crystal	space group	case	functional	remark	computed electronic band gap [eV]
CuTi2Ge	P4/mmm, #123	+1% (001) biaxial strain	HSEsol	-	0.00
Mg3RbKGeP4	P2, #3	uniaxially strained by +2.4% along [001], zero transverse strain	optB88-vdW	-	0.92
VTa	Pm-3m, #221	(1,1) superlattice	HSE06 hybrid DFT	-	0.00
AlGa2InSb4	I-4, #82	-	vdW-DF-cx	doubtful: the gap is so narrow that the bands may be crossed or inverted	0.13
AlGaAsSb	P3m1, #156	-	TPSS	-	0.46
scandium aluminate (ScAlO3)	R-3, #148	-	SCAN	-	5.00
GaPt2Al4Si	P-6m2, #187	-	HISS	-	0.00
InAuTe4	C2/m, #12	+3% biaxial strain in (001), no Poisson relaxation	HSE06 hybrid DFT	-	0.00
ZrPdSn	F-43m	+2% biaxial strain in the (111) plane	GW (G₀W₀@PBEsol)	-	0.48
Ga2AgLiS4	I-42m, #121	-	LAK	-	2.13
Li2GeMoN4	I-4	+2% biaxial strain in the (001) plane	HSE06 hybrid DFT	-	2.81
NiCo4	I4/m, #87	-	TM	-	0.00
Zn2Cd2SeS3	C2, #5	using the Mg2Zn2SeS3 cell parameters	DSH	-	3.04
InAlRaTe4	I222, #23	-2.4% strain applied along the [100] axis	HSE06 hybrid DFT	-	1.79
Mg3Zn3S4Se2	P4mm	-	evGW0@r²SCAN	-	1.61
ZnPd3Mg2	P4/mmm, #123	-	HSE06 hybrid DFT	-	0.00